Calculated properties

Crystal & Symmetry & Theory & Density of states at the Fermi level [per eV per atom] \\
\hline
Ba$_{2}$Ca$_{3}$Sn$_{4}$ & P2$_{1}$/c & DFT-r2SCAN & 0.89 \\